First-principles data

Compound & System & Functional & Remark & Result \\
\hline
P substituting for Mo at the coincidence interface of tetragonal MoSi2(110) with Ti(0001) & one solute atom per 0.71 nm², matched at 4:9 surface cells, rotated by 0.1°, Ti strained by 2.8% and 2.5% & PBEsol & not checked against measurements; an idealized interface, with no sites tried inside the Ti & minimum segregation energy over all sites, relative to a substitutional site in bulk MoSi$_2$ (negative if bound) -4.75 eV \\
B substituting for Si at the (211) twin boundary in C11b MoSi2 & substituting for Si 3.4 Å from the boundary plane, one solute atom per 0.85 nm² & r2SCAN & not checked against measurements & E$_{seg}$ relative to a substitutional site in bulk MoSi$_2$ (negative if bound) -0.19 eV \\